Computed values

Crystal	Case	Theory	Remark	Transition-state energy relative to the adsorbed state [eV]
a-HfO2 slab with 6.7 surface OH per nm²	reaction MoOCl4 → MoOCl3* + Cl*, 1.19 nm² cell	r2SCAN+rVV10	this method missed its lab check on barriers; a lower path may exist; a proton moves first, over the path's highest saddle; includes a rearrangement of the surface; one patch of a glass that a learned potential made; other bonds change too	0.41